formula  symmetry  case  method  result  measured
LaSi  Cmcm  -  PET-OMat-S (machine-learned potential)  lowest optical phonon frequency at Γ (imaginary shown as negative) 99.27 cm⁻¹  -
Sn$_3$SiC$_4$  P$\bar{4}$3m, No. 215  -0.5% biaxial strain in the (001) plane  PBE  calculated minimum direct band gap 1.746 eV  -
ZrCo$_6$Ge$_6$  P6/mmm, No. 191  +0.8% biaxial strain in the (11-20) plane  WC  calculated energy band gap 0.00 eV  -
rhombohedral Bi  R-3m  -1.5% biaxial strain in the (0001) plane, other dimensions held  r²SCAN  calculated energy band gap 0.00 eV  unstrained Bi (R-3m): smallest direct gap 0.01 eV (semimetal, gap at L point, approximate)
Ga$_5$AlN$_6$  R3, No. 146  -1% uniaxial strain along [0001]  r²SCAN  CBM effective mass 0.21 m₀  -
Nb$_3$Mo$_3$Co$_7$  R3m, No. 160  -2% uniaxial strain along [0001]  LDA  DOS near E$_F$ (about ±0.4 eV) 1.157 states/eV per atom; strain energy 7.298 meV per atom; σ (uniaxial, tension positive) -9.258 GPa  -
GdAgPb  P63/mmc  on the lattice of GdCuPb  PBE  net magnetization 2.36 μB per atom  -
SmCo2Sn2  P4/nmm  -  PBE  cell length a 4.457 Å; c-axis lattice parameter 9.932 Å  -